Crystal & Space group & Method & Bulk modulus [GPa] \\
\hline
GdPtHg & P-62m & r²SCAN & 107 \\
BaRu2P2 & I4/mmm & r²SCAN & 98 \\
KNaAu₂O₄ & C2/m & r²SCAN+rVV10 & 68 \\
Th2Sn & P63/mmc & r²SCAN & 76 \\